First-principles data

Task: estimate the SevenNet-l3i5+D3(BJ) (machine-learned potential) result for TiP2O6F2 in P-3m1.
Answer: min. optical phonon freq. at Γ (imag. as negative) -37.63 cm^-1

Q: What does PET-OMat-S (machine-learned potential) give for IrIn₂ in I4/mcm, tetragonal?
A: The min. optical phonon freq. at Γ (imag. as negative) is 66.64 cm^-1.

Task: estimate the PBEsol result for Ti₂Ni₂AlBi in I4̄2d, tetragonal.
Answer: min. optical phonon freq. at Γ (imag. as negative) 87.79 cm^-1

Task: estimate the PBEsol result for IrPd8 in I4/mmm.
Answer: min. optical phonon freq. at Γ (imag. as negative) 119.8 cm^-1

Task: estimate the PET-OMat-S (machine-learned potential) result for IrNi₃ in P4/mmm, tetragonal.
Answer: min. optical phonon freq. at Γ (imag. as negative) 119.7 cm^-1

Q: What does LDA give for tetragonal antiperovskite Li₂HOCl?
A: The min. optical phonon freq. at Γ (imag. as negative) is 185.8 cm^-1, the one-third of the trace of the high-frequency dielectric tensor is 2.931, the n∞ (orientational average) is 1.712 and the optical anisotropy Δn (ne − no) is 0.021.

Q: What does PET-OMat-S (machine-learned potential) give for Ir₄RhAl₅ in P4/mmm, tetragonal?
A: The min. optical phonon freq. at Γ (imag. as negative) is 62.02 cm^-1.

Task: estimate the PBEsol result for VRh2Ga in I4/mmm.
Answer: min. optical phonon freq. at Γ (imag. as negative) 139.2 cm^-1

Q: What does SevenNet-0 (machine-learned potential) give for Li3NbO4 in Pmn21?
A: The min. optical phonon freq. at Γ (imag. as negative) is 112.2 cm^-1.

Q: What does PET-OMat-S (machine-learned potential) give for Ba₂Pt₆GaAs in R3̄m, rhombohedral?
A: The min. optical phonon freq. at Γ (imag. as negative) is 41.83 cm^-1.

Q: What does PBEsol give for Nb₆Mo₅Ru in Immm, orthorhombic?
A: The min. optical phonon freq. at Γ (imag. as negative) is 138.1 cm^-1.

Q: What does PBEsol give for Sr₄SbBr₅ in C2/m, monoclinic?
A: The min. optical phonon freq. at Γ (imag. as negative) is 27.02 cm^-1.

Q: What does PET-MAD-S 1.6 (machine-learned potential) give for PtAg3 in C2/m?
A: The min. optical phonon freq. at Γ (imag. as negative) is 65.62 cm^-1.

Task: estimate the EAM (force field) result for TiWCu in P4/nmm, tetragonal.
Answer: min. optical phonon freq. at Γ (imag. as negative) 99.79 cm^-1

Task: estimate the PET-MAD-S 1.6 (machine-learned potential) result for HgZnSe₂ in Cm, monoclinic.
Answer: min. optical phonon freq. at Γ (imag. as negative) 20.55 cm^-1

Task: estimate the PET-MAD-S 1.6 (machine-learned potential) result for TiNb₅Mo₆ in Immm, orthorhombic.
Answer: min. optical phonon freq. at Γ (imag. as negative) 122.8 cm^-1

Task: estimate the PET-OMat-S (machine-learned potential) result for CoPt4Zn in P4/mmm.
Answer: min. optical phonon freq. at Γ (imag. as negative) 56.20 cm^-1

Q: What does SevenNet-l3i5+D3(BJ) (machine-learned potential) give for Mg₂SeI₂ in P3̄m1, trigonal?
A: The min. optical phonon freq. at Γ (imag. as negative) is 42.69 cm^-1.

Q: What does PBEsol give for LiLuNiGe in F4̄3m, cubic?
A: The min. optical phonon freq. at Γ (imag. as negative) is 162.9 cm^-1.

Task: estimate the PET-OMat-S+D3(BJ) (machine-learned potential) result for ScSbSe₂Te in Cm, monoclinic.
Answer: min. optical phonon freq. at Γ (imag. as negative) 50.60 cm^-1

Q: What does EAM (force field) give for Pt₆Cu₅Al in Cmmm, orthorhombic (remark: doubtful: it relaxed to a cell whose proportions differ from the given one's by over 8%)?
A: The min. optical phonon freq. at Γ (imag. as negative) is 75.40 cm^-1.

Task: estimate the PBEsol result for SrAuGa2Sn in Imm2.
Answer: min. optical phonon freq. at Γ (imag. as negative) 39.74 cm^-1

Q: What does PET-MAD-S 1.6 (machine-learned potential) give for Mg₆AuGa in I4/mmm, tetragonal?
A: The min. optical phonon freq. at Γ (imag. as negative) is -41.42 cm^-1.

Task: estimate the EAM (force field) result for TiW₈ in I4/mmm, tetragonal.
Answer: min. optical phonon freq. at Γ (imag. as negative) 109.0 cm^-1

Q: What does PBEsol give for Al2GeTe in I-42d?
A: The min. optical phonon freq. at Γ (imag. as negative) is 65.92 cm^-1.

Q: What does PBEsol give for AgCu₂Al in Pmmn, orthorhombic?
A: The min. optical phonon freq. at Γ (imag. as negative) is 100.3 cm^-1.

Q: What does MACE-MPA-0 (machine-learned potential) give for FeCo₄Pt₅ in Pmmm, orthorhombic?
A: The min. optical phonon freq. at Γ (imag. as negative) is 49.50 cm^-1.

Q: What does PET-OMat-S (machine-learned potential) give for SrAg₂GaSi in I4mm, tetragonal?
A: The min. optical phonon freq. at Γ (imag. as negative) is 67.45 cm^-1.

Task: estimate the PET-OMAD-S (machine-learned potential) result for Sc₄N₂Se₃ in C2/m, monoclinic.
Answer: min. optical phonon freq. at Γ (imag. as negative) 87.49 cm^-1

Q: What does PET-OMat-S (machine-learned potential) give for Au₃Sn₂Ge₂ in C2/m, monoclinic?
A: The min. optical phonon freq. at Γ (imag. as negative) is 28.32 cm^-1.

Task: estimate the PET-OMat-S (machine-learned potential) result for SrCaAg in I4mm, tetragonal.
Answer: min. optical phonon freq. at Γ (imag. as negative) 74.09 cm^-1

Task: estimate the MACE-MPA-0 (machine-learned potential) result for YScIrNi in F4̄3m, cubic.
Answer: min. optical phonon freq. at Γ (imag. as negative) 103.7 cm^-1